{"compound": "TiPt2S2Se4", "space_group": "P-3m1", "system": "+2% biaxial strain in the (0001) plane", "method": "DFT-LDA", "electronic DOS in a window of about ±0.2 eV centered on the Fermi energy [states/eV per atom]": 0.369}
{"compound": "TiTaFeCo", "space_group": "F-43m", "system": "-2% biaxial strain in the (001) plane", "method": "DFT-LDA", "remark": "doubtful", "mean atomic volume [A^3/atom]": 12.8}